Computed values

r²SCAN on r²SCAN+rVV10 geometries predicts that a C atom (bonded to H and 2 C, and to Ta of the surface; C-C 1.36 to 1.47 Å, C-surface Ta 2.85 Å; one of 2 alike) of intact adsorbed MgCp2 on distorted cubic TaN(100) without adsorbates (adsorbate coverage of 0.65 per nm²) (remark: the thin slab distorts; the surface is metastable, as it has a lower form; partly dissociated, with a bond stretched by over 18%) has a ground-state Bader charge of C of -0.16 e, a Bader charge on core-ionised C, counting the hole's positive charge of -1.29 e and an adsorbate's uptake of Bader electrons in response to core ionisation (overstates the charge transfer) of 0.76.

r2SCAN predicts that a pair made of a Si-on-Hf antisite defect and a Si-on-Hf antisite defect in hafnon (HfSiO4) (C1 geometry, q = +2) (remark: further local modes may be missing) has a mean Si–O bond length over 2 bonds for the other of the two Si atoms in the defect of 1.599 Å, a mean Si–O distance (one Si of the defect pair to 3 O neighbours) of 1.614 Å and a net spin magnetic moment of 2 μ_B.